DFT results

When a (100)-oriented surface of InGaBSb3 [Imm2] (8.3 Å slab) is calculated with hybrid DFT (HSE06) (remark: doubtful), the calculated Eg is 0.20 eV.

When a (11-20)-oriented surface of Ti4AuZnC2 [P-6m2] (6.1 Å slab) is calculated with HISS, the calculated Eg is 0.00 eV.

When the (010) surface of Ag2GeS2Te [Imm2] (5.9 Å film) is calculated with HISS, the calculated Eg is 1.61 eV.

When a (001)-oriented surface of Ca2RhN2 [I4/mmm] (6.1 Å slab) is calculated with DFT (PBEsol), the calculated Eg is 0.00 eV.

We ran hybrid DFT (HSE06) on BaInTaO5 [C2/c] and found that its calculated Eg is 4.27 eV.

When a (100)-oriented surface of PtCu2Al [I-4m2] (5.6 Å slab) is calculated with HISS, the calculated Eg is 0.00 eV.

We ran HSEsol on a (100) film of HfPd2Au6 (about 12 Å thick (on the ordered crystal's own axes), with Ag for the outermost Au) and found that its calculated Eg is 0.00 eV.

We ran BLYP on ordered Cs0.5Li0.5CuBr2 [I222] and found that its calculated Eg is 2.41 eV.

When FeCo4Ni [P3m1] is calculated with HSE12, the calculated Eg is 0.00 eV.

When a (010)-oriented surface of YInSe3 [P21/m] (8.3 Å slab) is calculated with HSE12, the calculated Eg is 2.75 eV.

We ran hybrid DFT (HSE06) on the (110) surface of W2PtPd3 [Pmm2] (9.0 Å film) and found that its calculated Eg is 0.00 eV.

When Sc5SbTe4 [I4/m] is calculated with vdW-DF-cx, the calculated Eg is 0.00 eV.

We ran DFT (r2SCAN) on the (311) surface of Cu3Ge [Pm-3m] (11.0 Å film) and found that its calculated Eg is 0.00 eV.

When a (100)-oriented surface of LaYSbO2 [I4mm] (3.9 Å slab) is calculated with hybrid DFT (HSE06), the calculated Eg is 0.00 eV.

We ran hybrid DFT (HSE06) on a (001)-oriented film of RuFeIr3 (thickness: approx. 10 Å, indexing: ordered cell, substitution: Co for outermost Ir) and found that its calculated Eg is 0.00 eV.

We ran hybrid DFT (HSE06) on a (11-20)-oriented surface of ordered Li3As0.5Sb0.5 [P-6m2] (4.5 Å slab) and found that its calculated Eg is 1.47 eV.